First-principles data

| compound | symmetry | theory | bromine 4p occupation number per atom | DOS-weighted average of E − E_VBM over occupied Br 4p states [eV] |
|---|---|---|---|---|
| monoclinic RbKCo2Br6 (rubidium potassium cobalt bromide) | No. 15 | r2SCAN+U+rVV10 | 5.6 | -1.37 |